We ran DFT-r2SCAN on the (11-20) surface of corundum-type Ti2O3 in R-3c (5.0 Å film) and found that its density of states within about 0.2 eV of the Fermi level is 0.433 states/eV per atom.
We ran DFT-HSE06 on a (1 1 0)-oriented MnFe₂Co₃ surface in P4/mmm (film 8.0 angstroms in thickness) and found that its magnetic moment is 2.6 μB/atom.
When the (10-10) surface of Zn3Se2Te in P63mc (7.1 Å film) is calculated with DFT-r2SCAN, the surface energy is 0.3 J/m2.
We ran DFT-PBEsol on Pb2Sn4S4TeSe in Cm and found that its volume is 27 Å³/atom.
When a (1 0 0)-oriented Pt₂Au surface in I4/mmm (film 8.4 angstroms in thickness) is calculated with v2-sregTM, the density of states within about 0.2 eV of the Fermi level is 1.209 states/eV per atom.
We ran DFT-r2SCAN on a neutral Pd vacancy (next to 2 Al and 10 Pd) in Pd7Al in Fm-3m (32-atom cell, Al-rich) and found that its formation energy is 0.9 eV.
We ran r2SCAN+SOC on cadmium incorporated on the silver sublattice (next to 8 Ag and 4 Au) in Au₂Ag₃ in I4/mmm (1 out of 15) (remark: doubtful: it includes the strain energy of another functional's geometry) and found that its substitution energy is -0.3 eV.
We ran DFT-r2SCAN on InSnO₂ in C2/m and found that its elastic Debye temperature is 351.6 K.
We ran DFT-PBEsol on a neutral gallium monovacancy (6-fold site) in Y₃Cu₂Ga₉ in C2/m (28-atom supercell, referenced to the pure elements) and found that its formation energy is 1.1 eV.
When a neutral cesium monovacancy in Cs₂ThCl₆ in P3̄m1 (27-atom supercell, referenced to the pure elements) is calculated with DFT-r2SCAN, the formation energy is 6.3 eV.
When neutral interstitial zinc in Ba₂AgZn₃ in Fmmm (calculated in a cell of 24 atoms) is calculated with DFT-PBEsol, the largest shift of a host atom is 0.914 Å.
We ran HISS+SOC on a (0 1 0)-oriented InAl₂Sb₃ surface in Cc (film 6.7 angstroms in thickness) and found that its electron affinity is 4.5 eV.